Calculated properties

[DFT (PBEsol)] Ga5AlN6 in Cm: cell length a = 10.50 angstrom, lattice constant b = 3.166 angstrom, c = 8.948 angstrom, calculated density = 5.673 g cm⁻³, average nearest-neighbor distance = 1.927 angstrom, β angle of the conventional unit cell = 115.2 deg
[DFT (PBE)] monoclinic LaY₅O₉ in Cm, (001) biaxial strain, ε = -0.8%: cell length a = 14.02 angstrom, lattice constant b = 3.524 angstrom, c = 8.783 angstrom, calculated density = 5.639 g cm⁻³, average nearest-neighbor distance = 2.263 angstrom, distance from lanthanum to the closest atom in its first coordination shell = 2.311 angstrom
[DFT (PBE)] trigonal Cd₃Zn₃Se₂Te₄ in P3m1, uniaxial strain ε = +3% along [11̄00]: cell length a = 4.499 angstrom, c = 21.55 angstrom, calculated density = 5.394 g cm⁻³, average nearest-neighbor distance = 2.648 angstrom, distance from tellurium to the closest atom in its first coordination shell = 2.659 angstrom, largest Te–ligand distance in the first coordination shell = 2.848 angstrom
[PBE+D3(BJ)] TaVS5 in Pmm2: cell length a = 4.221 angstrom, lattice constant b = 4.708 angstrom, c = 8.384 angstrom, calculated density = 3.909 g cm⁻³, average nearest-neighbor distance = 2.237 angstrom, distance from tantalum to the closest atom in its first coordination shell = 2.342 angstrom
[DFT (PBEsol)] trigonal Zn₂STe in P3m1: cell length a = 4.044 angstrom, c = 19.87 angstrom, calculated density = 5.142 g cm⁻³, average nearest-neighbor distance = 2.413 angstrom
[DFT (PBE)] orthorhombic Cs₂Au₂I₃Cl₃ in Fmm2: cell length a = 11.66 angstrom, lattice constant b = 11.69 angstrom, c = 11.53 angstrom, calculated density = 4.845 g cm⁻³, average nearest-neighbor distance = 2.794 angstrom
[DFT (PBE)] hexagonal close-packed Ni, nonmagnetic calculation: cell length a = 2.476 angstrom, c = 4.089 angstrom, calculated density = 8.981 g cm⁻³, average nearest-neighbor distance = 2.476 angstrom [expt.: Ni (Fm-3m): density 8.902 g/cm³ (at STP); Ni (α, hcp, P63/mmc): a = 2.495, c = 4.088 Å (298 K)]
[DFT-LDA] trigonal WMo₃N₄ in P3̄m1: cell length a = 2.820 angstrom, c = 11.31 angstrom, calculated density = 11.25 g cm⁻³, average nearest-neighbor distance = 2.141 angstrom